r2SCAN+rVV10 predicts that a short-circuited SrNbO<sub>3</sub>/KNbO<sub>3</sub>/SrNbO<sub>3</sub> (001) capacitor with a tetragonal P4mm film and SrO-terminated electrodes (17 cation planes thick, ending in NbO2, cubic perovskite SrNbO3 strained to fit the film, started as one domain, polarity named as it started, planes counted from the interface that the polarization points away from) (remark: not checked against measurements; the film split into two opposed domains, so its polarization and field are only means) has a N(E<sub>F</sub>) in cation plane 1 of 0.24 per eV per cation, a N(E<sub>F</sub>) in cation plane 2 of 0.0060 per eV per cation, a N(E<sub>F</sub>) in cation plane 3 of 0.53 per eV per cation, a N(E<sub>F</sub>) in cation plane 4 of 0.0061 per eV per cation, a N(E<sub>F</sub>) in cation plane 5 of 0.40 per eV per cation and a N(E<sub>F</sub>) in cation plane 6 of 0.0057 per eV per cation. r2SCAN+rVV10 predicts that a shorted capacitor of wurtzite Al0.67Sc0.33N (0001) between Pd(001) electrodes (8 cation planes thick, ordered alloy with zigzag chains of the rarer cation, fcc Pd strained to fit the film, abrupt single-domain model, planes counted from the interface that the polarization points away from) (remark: not checked against measurements; the electrode is strained by up to 6.7%; an electrode reconstructed) has a N(E<sub>F</sub>) in cation plane 1 of 0.032 per eV per cation, a N(E<sub>F</sub>) in cation plane 2 of 0.0079 per eV per cation, a N(E<sub>F</sub>) in cation plane 3 of 0.00076 per eV per cation, a N(E<sub>F</sub>) in cation plane 4 of 0.00021 per eV per cation, a N(E<sub>F</sub>) in cation plane 5 of 0.00029 per eV per cation and a N(E<sub>F</sub>) in cation plane 6 of 0.0011 per eV per cation. r2SCAN+rVV10 predicts that a shorted capacitor of polar (Pca21) Hf0.5Zr0.5O2 (001) between Ti-ended TiB2(0001) electrodes (8 cation planes thick, ordered alloy, AlB2-type TiB2 strained to fit the film, abrupt single-domain model, polarization counted from cubic fluorite, polarized from bottom to top, with one O moved from the film's outermost layer into the electrode at the bottom interface, one per 79 Å², neutral cell, planes counted from the interface that the polarization points away from) (remark: not checked against measurements) has a N(E<sub>F</sub>) in cation plane 1 of 0.14 per eV per cation, a N(E<sub>F</sub>) in cation plane 2 of 0.015 per eV per cation, a N(E<sub>F</sub>) in cation plane 3 of 0.0017 per eV per cation, a N(E<sub>F</sub>) in cation plane 4 of 0.0020 per eV per cation, a N(E<sub>F</sub>) in cation plane 5 of 0.012 per eV per cation and a N(E<sub>F</sub>) in cation plane 6 of 0.13 per eV per cation. r2SCAN+rVV10 predicts that a shorted capacitor of tetragonal (P4mm) PbTiO3 (001) between Ru(0001) electrodes (11 cation planes thick, ending in TiO2, hcp Ru strained to fit the film, abrupt single-domain model, planes counted from the interface that the polarization points away from) (remark: not checked against measurements) has a N(E<sub>F</sub>) in cation plane 1 of 0.074 per eV per cation, a N(E<sub>F</sub>) in cation plane 2 of 0.0038 per eV per cation, a N(E<sub>F</sub>) in cation plane 3 of 0.0045 per eV per cation, a N(E<sub>F</sub>) in cation plane 4 of 0.00016 per eV per cation, a N(E<sub>F</sub>) in cation plane 5 of 0.0058 per eV per cation and a N(E<sub>F</sub>) in cation plane 6 of 7.9e-05 per eV per cation. r2SCAN+rVV10 predicts that a shorted capacitor of tetragonal (P42/nmc) HfO2 (100) between Pt(110) electrodes (8 cation planes thick, clamped to the polar phase's lattice, pseudocubic indices, fourfold axis in the plane along the polar phase's long axis, fcc Pt strained to fit the film, abrupt single-domain model, planes counted from an interface, mean of both sides) (remark: not checked against measurements; the electrode is strained by up to 6.2%; the film didn't stay uniform, so its phase and any polarization are only the starting ones; an electrode reconstructed) has a N(E<sub>F</sub>) in cation plane 1 of 0.044 per eV per cation, a N(E<sub>F</sub>) in cation plane 2 of 0.00295 per eV per cation, a N(E<sub>F</sub>) in cation plane 3 of 0.00028 per eV per cation and a N(E<sub>F</sub>) in cation plane 4 of 2.6e-05 per eV per cation. r2SCAN+rVV10 predicts that an orthorhombic (Pca2_1) Hf<sub>0.5</sub>Zr<sub>0.5</sub>O<sub>2</sub>(001) ferroelectric capacitor with Mo(110) electrodes at zero bias (8 cation planes thick, ordered alloy, bcc Mo strained to fit the film, abrupt single-domain model, polarization counted from cubic fluorite, with Mg in place of all the outermost cations and 1 O removed for each outermost cation at its top interface, polarized toward the top interface, planes counted from the interface that the polarization points away from) (remark: not checked against measurements; the film became distorted at an interface) has a N(E<sub>F</sub>) in cation plane 1 of 0.082 per eV per cation, a N(E<sub>F</sub>) in cation plane 2 of 0.0045 per eV per cation, a N(E<sub>F</sub>) in cation plane 3 of 0.00023 per eV per cation, a N(E<sub>F</sub>) in cation plane 4 of 2e-05 per eV per cation, a N(E<sub>F</sub>) in cation plane 5 of 4e-05 per eV per cation and a N(E<sub>F</sub>) in cation plane 6 of 0.00046 per eV per cation. r2SCAN+rVV10 gives a shorted capacitor of polar (Pca21) HfO2 (111) between Ru(0001) electrodes (6 cation planes thick, hcp Ru strained to fit the film, abrupt single-domain model, polarization counted from cubic fluorite, with 1/2 O added for each outermost cation at its top interface, polarized toward the top interface, planes counted from the interface that the polarization points away from) (remark: not checked against measurements) a N(E<sub>F</sub>) in cation plane 1 of 0.092 per eV per cation, a N(E<sub>F</sub>) in cation plane 2 of 0.0045 per eV per cation, a N(E<sub>F</sub>) in cation plane 3 of 0.00021 per eV per cation, a N(E<sub>F</sub>) in cation plane 4 of 6.4e-05 per eV per cation, a N(E<sub>F</sub>) in cation plane 5 of 0.0012 per eV per cation and a N(E<sub>F</sub>) in cation plane 6 of 0.031 per eV per cation. r2SCAN+rVV10 predicts that a wurtzite ZnO(0001) capacitor with Hf(0001) electrodes under short-circuit boundary conditions (8 cation planes thick, hcp Hf strained to fit the film, single domain, planes counted from the interface that the polarization points away from) (remark: not checked against measurements; an interface reacted) has a N(E<sub>F</sub>) in cation plane 1 of 0.15 per eV per cation, a N(E<sub>F</sub>) in cation plane 2 of 0.0079 per eV per cation, a N(E<sub>F</sub>) in cation plane 3 of 0.00067 per eV per cation, a N(E<sub>F</sub>) in cation plane 4 of 4.1e-05 per eV per cation, a N(E<sub>F</sub>) in cation plane 5 of 6.9e-05 per eV per cation and a N(E<sub>F</sub>) in cation plane 6 of 0.00093 per eV per cation. r2SCAN+rVV10 predicts that a short-circuited RuO<sub>2</sub>(100)/Hf<sub>0.5</sub>Zr<sub>0.5</sub>O<sub>2</sub>(001)/RuO<sub>2</sub>(100) capacitor with a polar Pca2_1 film and O-terminated electrodes (8 cation planes thick, ordered alloy, rutile RuO2 strained to fit the film, abrupt single-domain model, polarization counted from cubic fluorite, with 1 O removed for each outermost cation at its top interface, polarized toward the top interface, planes counted from the interface that the polarization points away from) (remark: not checked against measurements; an electrode reconstructed) has a N(E<sub>F</sub>) in cation plane 1 of 0.054 per eV per cation, a N(E<sub>F</sub>) in cation plane 2 of 0.0035 per eV per cation, a N(E<sub>F</sub>) in cation plane 3 of 0.00041 per eV per cation, a N(E<sub>F</sub>) in cation plane 4 of 2.9e-05 per eV per cation, a N(E<sub>F</sub>) in cation plane 5 of 1.5e-05 per eV per cation and a N(E<sub>F</sub>) in cation plane 6 of 0.00017 per eV per cation. r2SCAN+rVV10 gives a short-circuited SrNbO<sub>3</sub>(001)/wurtzite GaN(0001)/SrNbO<sub>3</sub>(001) capacitor with SrO-terminated electrodes (8 cation planes thick, cubic perovskite SrNbO3 strained to fit the film, abrupt single-domain model, planes counted from the interface that the polarization points away from) (remark: not checked against measurements; an electrode reconstructed) a N(E<sub>F</sub>) in cation plane 1 of 0.011 per eV per cation, a N(E<sub>F</sub>) in cation plane 2 of 0.0013 per eV per cation, a N(E<sub>F</sub>) in cation plane 3 of 9.9e-05 per eV per cation, a N(E<sub>F</sub>) in cation plane 4 of 3.7e-05 per eV per cation, a N(E<sub>F</sub>) in cation plane 5 of 0.00013 per eV per cation and a N(E<sub>F</sub>) in cation plane 6 of 0.00060 per eV per cation. r2SCAN+rVV10 predicts that a wurtzite Al<sub>0.67</sub>Sc<sub>0.33</sub>N(0001) capacitor with Ru(0001) electrodes under short-circuit boundary conditions (8 cation planes thick, ordered alloy with zigzag chains of the rarer cation, hcp Ru strained to fit the film, abrupt single-domain model, with 1/3 N added for each outermost cation at its top interface, polarized toward the top interface, planes counted from the interface that the polarization points away from) (remark: not checked against measurements) has a N(E<sub>F</sub>) in cation plane 1 of 0.025 per eV per cation, a N(E<sub>F</sub>) in cation plane 2 of 0.0026 per eV per cation, a N(E<sub>F</sub>) in cation plane 3 of 0.00032 per eV per cation, a N(E<sub>F</sub>) in cation plane 4 of 5.6e-05 per eV per cation, a N(E<sub>F</sub>) in cation plane 5 of 0.00011 per eV per cation and a N(E<sub>F</sub>) in cation plane 6 of 0.00056 per eV per cation. r2SCAN+rVV10 predicts that a short-circuited W(110)/wurtzite Al<sub>0.67</sub>Sc<sub>0.33</sub>N(0001)/W(110) capacitor (8 cation planes thick, ordered alloy with zigzag chains of the rarer cation, bcc W strained to fit the film, abrupt single-domain model, polarized from bottom to top, with one N moved from the film's outermost layer into the electrode at the bottom interface, one per 83 Å², neutral cell, planes counted from the interface that the polarization points away from) (remark: not checked against measurements) has a N(E<sub>F</sub>) in cation plane 1 of 0.046 per eV per cation, a N(E<sub>F</sub>) in cation plane 2 of 0.0052 per eV per cation, a N(E<sub>F</sub>) in cation plane 3 of 0.00049 per eV per cation, a N(E<sub>F</sub>) in cation plane 4 of 7.9e-05 per eV per cation, a N(E<sub>F</sub>) in cation plane 5 of 0.00022 per eV per cation and a N(E<sub>F</sub>) in cation plane 6 of 0.0012 per eV per cation. r2SCAN+rVV10 gives an orthorhombic (Pca2_1) Hf<sub>0.5</sub>Zr<sub>0.5</sub>O<sub>2</sub>(111) ferroelectric capacitor with Ru(0001) electrodes at zero bias (6 cation planes thick, ordered alloy, hcp Ru strained to fit the film, abrupt single-domain model, polarization counted from cubic fluorite, with Mo in place of all the outermost cations and 1 O added for each outermost cation at its top interface, polarized toward the top interface, planes counted from the interface that the polarization points away from) (remark: not checked against measurements; the film became distorted at an interface) a N(E<sub>F</sub>) in cation plane 1 of 0.078 per eV per cation, a N(E<sub>F</sub>) in cation plane 2 of 0.0045 per eV per cation, a N(E<sub>F</sub>) in cation plane 3 of 0.00025 per eV per cation, a N(E<sub>F</sub>) in cation plane 4 of 0.0011 per eV per cation, a N(E<sub>F</sub>) in cation plane 5 of 0.026 per eV per cation and a N(E<sub>F</sub>) in cation plane 6 of 1.1 per eV per cation. r2SCAN+rVV10 gives a short-circuited CoSi<sub>2</sub>(001)/Hf<sub>0.5</sub>Zr<sub>0.5</sub>O<sub>2</sub>(001)/CoSi<sub>2</sub>(001) capacitor with a ferroelectric Pca2_1 film and Si-terminated electrodes (8 cation planes thick, ordered alloy, fluorite-type CoSi2 strained to fit the film, abrupt single-domain model, polarization counted from cubic fluorite, with 1/2 O added for each outermost cation at its top interface, polarized away from the top interface, planes counted from the interface that the polarization points away from) (remark: not checked against measurements; the electrode is strained by up to 5.1%) a N(E<sub>F</sub>) in cation plane 1 of 0.031 per eV per cation, a N(E<sub>F</sub>) in cation plane 2 of 0.0016 per eV per cation, a N(E<sub>F</sub>) in cation plane 3 of 8.5e-05 per eV per cation, a N(E<sub>F</sub>) in cation plane 4 of 8.6e-06 per eV per cation, a N(E<sub>F</sub>) in cation plane 5 of 4.5e-05 per eV per cation and a N(E<sub>F</sub>) in cation plane 6 of 0.00061 per eV per cation. r2SCAN+rVV10 gives a wurtzite AlN(0001) capacitor with Ru(0001) electrodes under short-circuit boundary conditions (8 cation planes thick, hcp Ru strained to fit the film, abrupt single-domain model, with 1 N added for each outermost cation at its top interface, polarized away from the top interface, planes counted from the interface that the polarization points away from) (remark: not checked against measurements) a N(E<sub>F</sub>) in cation plane 1 of 0.0066 per eV per cation, a N(E<sub>F</sub>) in cation plane 2 of 0.0014 per eV per cation, a N(E<sub>F</sub>) in cation plane 3 of 0.00013 per eV per cation, a N(E<sub>F</sub>) in cation plane 4 of 2.5e-05 per eV per cation, a N(E<sub>F</sub>) in cation plane 5 of 6.7e-05 per eV per cation and a N(E<sub>F</sub>) in cation plane 6 of 0.00047 per eV per cation. r2SCAN+rVV10 predicts that a short-circuited Rh(111)/wurtzite Al<sub>0.67</sub>Sc<sub>0.33</sub>N(0001)/Rh(111) capacitor (8 cation planes thick, ordered alloy with zigzag chains of the rarer cation, fcc Rh strained to fit the film, abrupt single-domain model, polarized from bottom to top, with one N moved from the film's outermost layer into the electrode at the top interface, one per 83 Å², neutral cell, planes counted from the interface that the polarization points away from) (remark: not checked against measurements) has a N(E<sub>F</sub>) in cation plane 1 of 0.031 per eV per cation, a N(E<sub>F</sub>) in cation plane 2 of 0.0045 per eV per cation, a N(E<sub>F</sub>) in cation plane 3 of 0.00048 per eV per cation, a N(E<sub>F</sub>) in cation plane 4 of 0.00010 per eV per cation, a N(E<sub>F</sub>) in cation plane 5 of 0.00015 per eV per cation and a N(E<sub>F</sub>) in cation plane 6 of 0.00090 per eV per cation. r2SCAN+rVV10 predicts that an orthorhombic (Pca2_1) Hf<sub>0.5</sub>Zr<sub>0.5</sub>O<sub>2</sub>(001) ferroelectric capacitor with W(110) electrodes at zero bias (8 cation planes thick, ordered alloy, bcc W strained to fit the film, abrupt single-domain model, polarization counted from cubic fluorite, polarized from bottom to top, with one added O atom in the top electrode, one per 79 Å², neutral cell, planes counted from the interface that the polarization points away from) (remark: not checked against measurements) has a N(E<sub>F</sub>) in cation plane 1 of 0.10 per eV per cation, a N(E<sub>F</sub>) in cation plane 2 of 0.0054 per eV per cation, a N(E<sub>F</sub>) in cation plane 3 of 0.00028 per eV per cation, a N(E<sub>F</sub>) in cation plane 4 of 2e-05 per eV per cation, a N(E<sub>F</sub>) in cation plane 5 of 3.8e-05 per eV per cation and a N(E<sub>F</sub>) in cation plane 6 of 0.00047 per eV per cation.